Calculated properties

ferroelectric lithium niobate, F_O / HSE06 / distance from the F atom to its nearest neighbour, Li (charge +1) 2.08 Å / displacement of the F atom from the lattice site (charge +1) 0.07 Å / distance from the F atom to its nearest neighbour, Li (charge 0) 2.00 Å / displacement of the F atom from the lattice site (charge 0) 0.15 Å